Calculated properties

| Compound | Symmetry | System | Functional | Remark | Result |
|---|---|---|---|---|---|
| Re4As6S3 | R3m | +2% uniaxial strain along [11-20] | MACE-MPA-0 (machine-learned potential) | - | strain energy per atom 2.908 meV per atom; uniaxial tensile stress (negative in compression) 2.368 GPa |
| BaMnSb2 | I-4m2 | pressure: 8 GPa | r2SCAN+rVV10 | - | total magnetic moment per atom 0.00 μ_B/atom |
| HfZr2SiO8 | Pmmm | - | SevenNet-l3i5 (machine-learned potential) | without LO-TO splitting | highest phonon wavenumber at q = 0 (without LO–TO splitting) 860 cm-1 |
| MgZnO2 | R-3m | under uniaxial strain of +4.5% in the [0001] direction | PBE | - | mean atomic volume 10.2 A^3/atom |
| Ga5AlP6 | Cm | under uniaxial strain of -1% in the [010] direction | HSE06@PBE | - | calculated VBM–CBM gap 2.25 eV |
| ScGaB2N4 | P-42m | +0.8% uniaxial strain along [110] | PBE | - | electron band mass 1.05 m_e |
| Sn5Ge3O8 | Cm | - | r2SCAN+rVV10 | doubtful: the cell's symmetry or starting geometry may have kept it from a lower structure | electron band mass 0.39 m_e |
| ilmenite-type lithium metaarsenate | - | (0001) biaxial strain, ε = +1.6% | HSE06@PBE | - | calculated lowest direct band-gap energy E_dir 5.186 eV |
| BaCaTi2O6 | P4mm | (001) biaxial strain, ε = +3% | rigid-ion Morse (force field) | doubtful | strain energy per atom 15.83 meV per atom; half-trace of the in-plane stress tensor (compression negative) 6.661 GPa |
| Na2FeO3 | Cmc21 | +0.5% biaxial strain in the (001) plane | revTPSS | - | calculated lowest direct band-gap energy E_dir 0.531 eV |
| NaNiMn3O8 | Cm | - | PBE+U | - | lattice parameter a 12.13 Å; unit-cell parameter b 3.853 Å; unit-cell parameter c 6.323 Å; conventional unit cell angle β 108.2 ° |
| Cu2NiSn | Pmmn | +4.5% biaxial strain in the (001) plane | PBEsol | - | lattice parameter a 4.465 Å; unit-cell parameter b 5.468 Å; unit-cell parameter c 4.514 Å; ρ 9.178 g/cc; average nearest-neighbor distance ⟨d_NN⟩ 2.588 Å; minimum first-shell coordination distance d_min of Ni 2.568 Å |
| Sn2S2SeTe | P3m1 | - | rVV10 | - | enthalpy of formation -0.16 eV atom⁻¹ |
| KBiHf2O6 | Amm2 | (100) biaxial strain, ε = -0.75% | PBEsol | - | reciprocal of the direction-averaged inverse hole effective mass 1.711 m_e; strain energy per atom 1.639 meV per atom; half-trace of the in-plane stress tensor (compression negative) -2.250 GPa |
| TaZrN2 | P3m1 | pressure: 6 GPa | PBE | - | mean density of states in a window of roughly ±0.2 eV centred on E_F 0.715 states/eV per atom; average v_F 2.907 10⁵ m/s |
| ZnSnO3 (zinc metastannate) | C2/m | pressure: 1.5 GPa | rigid-ion Morse (force field) | - | mean atomic volume 12.0 A^3/atom |
| Heusler TiRu2Al | Fm-3m | - | PBE | - | mean density of states in a window of roughly ±0.2 eV centred on E_F 0.902 states/eV per atom; average v_F 3.298 10⁵ m/s |
| PbGeCSi | P3m1 | - | PET-OMAD-S (machine-learned potential) | - | wavenumber of the lowest-lying optical phonon at the Brillouin zone centre (negative if imaginary) 48.30 cm-1 |
| Ba3HfSn2O9 | P4/mmm | under uniaxial strain of -0.5% in the [110] direction | HSE06@PBE | - | calculated lowest direct band-gap energy E_dir 3.537 eV |
| orthorhombic PtSi | Pnma | -1% biaxial strain in the (001) plane | PBEsol | - | maximum first-shell bond length around platinum 2.902 Å; (001) out-of-plane strain 0.990 % |
| Sr6N2BiAs | Fm-3m | in the Sr6N2BiSb lattice | r2SCAN | - | calculated lowest direct band-gap energy E_dir 0.728 eV |
| CaMgB8 | Pmn2_1 | (001) biaxial strain, ε = -1% | PBE | - | maximum first-shell bond length around boron 1.872 Å; (001) out-of-plane strain 0.488 % |
| W2SeO9 | Cmmm | - | MACE-MPA-0 (machine-learned potential) | - | bulk elastic modulus 139 GPa |
| InSb3S6 | R3m | shear strain of +2.25% between the [11-20] and [1-100] directions | PBE+D3(BJ) | - | reciprocal of the direction-averaged inverse hole effective mass 0.732 m_e; strain energy per atom 1.026 meV per atom; shear stress τ 0.624 GPa |
| CuGaO2 (copper gallium oxide) | P3m1 | - | r2SCAN | - | mean density of states in a window of roughly ±0.2 eV centred on E_F 0.330 states/eV per atom; average v_F 1.745 10⁵ m/s; spin polarisation of the electronic states near the Fermi level -59.93 %; largest single-site spin moment (m_max) 0.189 μB |
| BAl3P2As2 | Pmm2 | - | PBEsol | - | enthalpy of formation -0.26 eV atom⁻¹ |
| V2SeS | P-6m2 | - | PBEsol | - | lattice parameter a 3.195 Å; unit-cell parameter c 6.276 Å; ρ 6.373 g/cc; average nearest-neighbor distance ⟨d_NN⟩ 2.387 Å |
| TiTaC | P3m1 | - | SevenNet-l3i5 (machine-learned potential) | doubtful: the cell is unstable against strain in DFT | Hill shear modulus 76.40 GPa; isotropic Young's modulus in the Voigt–Reuss–Hill (VRH) scheme 199.4 GPa; C11 299.4 GPa; C12 100.3 GPa; C13 108.1 GPa; C33 301.8 GPa |
| PbWO5 | Pm | - | PET-MAD-S 1.6 (machine-learned potential) | without LO-TO splitting | highest phonon wavenumber at q = 0 (without LO–TO splitting) 844 cm-1 |
| LuSc3Ga2Al2O12 | R3 | under uniaxial strain of -1.2% in the [0001] direction | revTPSS | doubtful: it includes the strain energy of another functional's geometry | strain energy per atom -1.276 meV per atom |
| SnPtS4 | P2/m | - | PET-OMat-S+D3(BJ) (machine-learned potential) | - | wavenumber of the lowest-lying optical phonon at the Brillouin zone centre (negative if imaginary) 102.0 cm-1 |
| BaPbTi2O6 | Pmm2 | - | PBEsol | - | calculated VBM–CBM gap 2.02 eV |